Simulation summary

Formula; System; Functional; Remark; Final-state relaxation term in BE(O 1s) − BE(substrate O 1s) [eV]
hydroxylated (0001) slab of wurtzite ZnO (bridging OH: 5.6 nm⁻²); "O atom (in ClHOSn; bonded to H and Sn, and to Zn of the surface; donating an H bond to O) of the adsorbed product of the step O-SnCl3* + H2O → O-SnCl2(OH)* + HCl (earlier: SnCl4 binds at O-H and loses Cl as HCl), coverage 0.92 per nm²"; r²SCAN ΔSCF on r²SCAN+rVV10 geometries; "its lab check passed, but had no case like this; the slab has an unscreened polarization field; the product may have lower forms"; 0.93